{"compound": "SiU", "space_group": "Pnma", "system": "(010) surface, 5.2-Å-thick slab", "method": "BEEF-vdW", "remark": "doubtful: it includes the strain energy of another functional's geometry", "surface energy σ [J/m2]": 1.28}
{"compound": "Al2AsIn3N4", "space_group": "R3m", "method": "PBEsol", "formation enthalpy [eV/atom]": -0.28}
{"compound": "MgS", "space_group": "Cm", "method": "HSE06", "calculated bandgap energy [eV]": 4.54}
{"compound": "Ge4VW", "space_group": "P4/mmm", "system": "(101) surface, 9.1-Å-thick slab", "method": "HSE06", "density of states N(E) averaged over approximately EF ± 0.2 eV [states/eV per atom]": 0.432}
{"compound": "Mg2S3SeZn2", "space_group": "Pm", "system": "neutral selenium-on-sulfur antisite defect (Se_{S}) (site 1 of 3), 32-site supercell", "method": "revPBE0", "calculated largest Eg near the Fermi energy [eV]": 4.178, "calculated HOMO-LUMO energy gap ΔEHL [eV]": 4.178}
{"compound": "Ge2Ni2Si2TiV", "space_group": "Fmmm", "method": "AM05", "remark": "doubtful: it includes the strain energy of another functional's geometry", "formation enthalpy [eV/atom]": -0.41}
{"compound": "Mo2Nb3W2", "space_group": "R-3m", "system": "(10-11) surface, 3.8-Å-thick slab", "method": "r2SCAN+SOC", "remark": "doubtful: it includes the strain energy of another functional's geometry", "surface energy σ [J/m2]": 3.33}
{"compound": "MnRh6Ta", "space_group": "P4/mmm", "method": "r2SCAN", "mean atomic volume [Å³ per atom]": 14.2}
{"compound": "Cu4PdPt4", "space_group": "I4/mmm", "method": "PBEsol", "density of states N(E) averaged over approximately EF ± 0.2 eV [states/eV per atom]": 0.707, "Voigt–Reuss–Hill shear modulus [GPa]": 71.46, "VRH Young's modulus [GPa]": 193.7, "c11 [GPa]": 346.8, "c12 [GPa]": 129.6, "c13 [GPa]": 190.2}
{"compound": "HfS5Se3Sn3", "space_group": "Pm", "method": "rVV10", "lowest zone-center optical phonon frequency (negative if imaginary) [cm⁻¹]": 38.07}
{"compound": "Mg4Pd5Au4", "space_group": "C2/m", "method": "r2SCAN+rVV10", "remark": "doubtful: it includes the strain energy of another functional's geometry", "formation enthalpy [eV/atom]": -0.52}
{"compound": "Co4FePt", "space_group": "P6/mmm", "system": "(10-10) surface, 10.4-Å-thick slab", "method": "PBEsol+DMFT", "maximum PM-phase persistent d-shell moment [Bohr magnetons]": 2.408, "largest equal-time local magnetic moment of any d shell [Bohr magnetons]": 2.698}